With a thermal average over PBEsol's bands (fitted to HSE06's), we obtain for Sr3Si2As4 (C2/c, #15) (carriers: electrons) an electron conductivity effective mass (HSE06) of 0.409 m₀.